Simulation summary

Q: What does PBE give for lead hafnium titanium oxide (Pb2HfTiO6) (Fm-3m, cubic) (remark: doubtful)?
A: The effective mass of electrons is 0.81 m0.

Q: What does SCAN give for indium gallium aluminum nitride (InGa3Al2N6) (Cm, monoclinic) (+3% biaxial strain in the (010) plane)?
A: The effective mass of electrons is 0.18 m0.

Q: What does r²SCAN give for LiNbO3-type MnTiO3 (-1.5% biaxial strain in the (0001) plane) (remark: doubtful)?
A: The effective mass of electrons is 2.38 m0.

Q: What does PBE+D3 give for indium gallium aluminum nitride (In3Ga4AlN8) (Pm, monoclinic)?
A: The effective mass of electrons is 0.09 m0.

Task: estimate the PBE result for lithium zinc tin selenide (Li2ZnSnSe4) (I-4, tetragonal) (+2% biaxial strain in the (001) plane, other dimensions held).
Answer: effective mass of electrons 0.26 m0

Task: estimate the PBEsol result for lead chloride (PbCl2) (P4_2/mnm, tetragonal).
Answer: effective mass of electrons 0.58 m0

Task: estimate the PBEsol result for InAlSb2 (P-4m2) (+1% uniaxial strain along [100]).
Answer: effective mass of electrons 0.04 m0

Q: What does PBEsol give for Al3P2As (Cm, monoclinic) (remark: doubtful)?
A: The effective mass of electrons is 0.32 m0.